First-principles data

compound; system; functional; remark; lowest-formation-energy charge state at the VBM of monoclinic HfO2 [e]; most stable charge state with the Fermi level at the conduction-band minimum of monoclinic HfO2 [e]
Hf on Si's site near the interface of monoclinic HfO2(001) on amorphous SiO2; z = 1.6 Å into a-SiO2 (z = 0 at interface 2), bonding neighbors: 4 O; HISS; "one site in one model; shallow levels aren't counted; includes a wider rearrangement of the stack; its depth differs with its charge"; 1; -1